wet chemical oxidation of the Si-Si bond of SiH(SiH$_{3}$)(OH)-SiH$_{3}$ (Si cluster model) with aqueous H$_{2}$O$_{2}$, 3 further explicit waters, etchant at 1 mol/L, one-step oxidation; ωB97M-V/SMD//B3LYP-D4 (remark: this method missed its lab check); ΔG$_{RC}$ relative to isolated reactants (T = 25 °C): 23.3 kJ/mol; Gibbs energy of the transition state relative to the separated reactants (2 Si-O bonds form, Si-Si breaks, O-O breaks and 2 H transfers, 25 °C): 107.2 kJ/mol; relative free energy of the product complex (PC) at 25 °C, with the sum of the isolated reactants set to zero: -511.6 kJ/mol
aqueous cleavage of the Hf-N bond of Hf(NH2)3-NHHf(NH2)3 (a cluster model of a nitrogen-rich nitride of Hf) by HF2⁻, 3 further explicit waters, etchant at 1 mol/L, a path on which the metal first binds the new group; r2SCAN-D4/SMD//B3LYP-D4 (remark: this method missed its lab check; includes the metal's uptake of water; the metal may hold too few waters; forms with a further bridge, which can be much lower, were left out); ΔG$_{RC}$ relative to isolated reactants (T = 25 °C): -326.5 kJ/mol; relative Gibbs energy of intermediate 1 (bond intact, new group other than H2O on the metal center, 25 °C, separated reactants = 0): -392.3 kJ/mol; G$_{rel}$(TS2) at 25 °C (Hf–F bond making, isolated reactants = 0): -346.6 kJ/mol; second-intermediate free energy referenced to the free reactants (bond not yet broken, entering group other than water bonded to the metal, 25 °C): -413.5 kJ/mol; TS3 free energy referenced to the free reactants (H transfer, 25 °C): -406.6 kJ/mol; G(INT3) − G(separated reactants) at 25 °C with the bond intact and a new non-water group bound to the metal: -417.6 kJ/mol
F⁻ attack on Si(SiH$_{3}$)(OH)$_{2}$–H (molecular model of silicon) in water with rupture of the Si–H bond, 3 further explicit waters, etchant at 1 mol/L, associative path; PBE0-D3(BJ)/SMD//B3LYP-D4 (remark: this method missed its lab check); ΔG$_{RC}$ relative to isolated reactants (T = 25 °C): 8.5 kJ/mol; Gibbs energy of activation Δ‡G for TS1 measured from the isolated reactants (formation of the Si-F bond, 25 °C): 37.7 kJ/mol; relative Gibbs energy of intermediate 1 (adduct, 25 °C, separated reactants = 0): 30.1 kJ/mol; ΔG$_{TS2}$ relative to the free reactants (Si-H breaking, T = 25 °C): 59.1 kJ/mol; Gibbs energy of the 2nd intermediate with respect to the infinitely separated reactants at 25 °C (bond ruptured, new group attached to the centre): 55.5 kJ/mol; TS3 free energy referenced to the free reactants (H transfer, 25 °C): 65.5 kJ/mol
the aqueous cleavage of the Si-O bond of Si(CH3)3-OSi(OH)3 (a cluster model of a silylated oxide or low-k film) by HF with H3O⁺, 3 further explicit waters, etchant at 1 mol/L, its parts already together, direct path with no adduct; r2SCAN-D4/SMD//B3LYP-D4 (remark: this method missed its lab check); ΔG$_{RC}$ relative to isolated reactants (T = 25 °C): 19.5 kJ/mol; ΔG(TS) vs. isolated reactants at 25 °C (Si–F formation, Si–O scission, 3 H transfers): 95.6 kJ/mol; relative free energy of the product complex (PC) at 25 °C, with the sum of the isolated reactants set to zero: 10.6 kJ/mol
aq. Br$_{2}$ oxidation of In(OH)$_{2}$(H$_{2}$O)-AsH$_{2}$ (In-As bond, InAs cluster model), 3 further explicit waters, etchant at 1 mol/L, multistep oxidation; PBE0-D3(BJ)/SMD//B3LYP-D4 (remark: this method missed its lab check; includes the metal's uptake of water; the metal may hold too few waters); ΔG$_{RC}$ relative to isolated reactants (T = 25 °C): 1.3 kJ/mol; Gibbs energy of the intermediate relative to the separated reactants (with the bond whole and no new group other than water on the metal after the oxidant has split, 25 °C): -160.8 kJ/mol; relative free energy of the product complex (PC) at 25 °C, with the sum of the isolated reactants set to zero: -242.8 kJ/mol
the aqueous cleavage of the Si-N bond of Si(OH)3-NHSiF3 (a cluster model of silicon nitride) by HF, 3 further explicit waters, etchant at 1 mol/L, associative path; LC-ωPBE-D3(BJ)/SMD//B3LYP-D4 (remark: this method missed its lab check); ΔG$_{RC}$ relative to isolated reactants (T = 25 °C): 18.3 kJ/mol; Gibbs free energy of the first transition state (Si-F bond formation and 2 H transfers) relative to the separated reactants at 25 °C: 59.4 kJ/mol; relative Gibbs energy of intermediate 1 (adduct, 25 °C, separated reactants = 0): 21.8 kJ/mol; ΔG of TS2 vs. separated reactants (H transfer, 25 °C): 44.5 kJ/mol; second-intermediate free energy referenced to the free reactants (adduct, 25 °C): 15.5 kJ/mol; relative free energy of the product complex (PC) at 25 °C, with the sum of the isolated reactants set to zero: -22.8 kJ/mol
the aqueous cleavage of the Sc-O bond of Sc(OH)2(H2O)-OSc(OH)2(H2O) (a cluster model of Sc2O3) by H2O2 (keeping its O-O bond), 3 further explicit waters, etchant at 1 mol/L, a path on which the metal first binds the new group; r2SCAN-D4/SMD//B3LYP-D4 (remark: this method missed its lab check; includes the metal's uptake of water; the metal may hold too few waters; forms with a further bridge, which can be much lower, were left out); ΔG$_{RC}$ relative to isolated reactants (T = 25 °C): -65.5 kJ/mol; Gibbs energy of activation Δ‡G for TS1 measured from the isolated reactants (formation of the Sc-O bond, 25 °C): -45.4 kJ/mol; relative Gibbs energy of intermediate 1 (bond intact, new group other than H2O on the metal center, 25 °C, separated reactants = 0): -68.7 kJ/mol; ΔG of TS2 vs. separated reactants (H transfer, 25 °C): -66.7 kJ/mol; second-intermediate free energy referenced to the free reactants (bond not yet broken, entering group other than water bonded to the metal, 25 °C): -88.7 kJ/mol; G(TS3, Sc-O breaking) − ΣG(isolated reactants) at 25 °C: -49.9 kJ/mol
the aqueous cleavage of the Si-O bond of Si(CH2Cl)(OH)2-OSiH3 (a cluster model of a low-k film or a silane's monolayer) by HF, 3 further explicit waters, etchant at 1 mol/L, associative path; r2SCAN-D4/SMD//B3LYP-D4 (remark: this method missed its lab check); ΔG$_{RC}$ relative to isolated reactants (T = 25 °C): 10.6 kJ/mol; Gibbs free energy of the first transition state (Si-F bond formation and 2 H transfers) relative to the separated reactants at 25 °C: 45.1 kJ/mol; relative Gibbs energy of intermediate 1 (adduct, 25 °C, separated reactants = 0): 46.4 kJ/mol; second-intermediate free energy referenced to the free reactants (adduct, 25 °C): 45.4 kJ/mol; relative free energy of the product complex (PC) at 25 °C, with the sum of the isolated reactants set to zero: 10.4 kJ/mol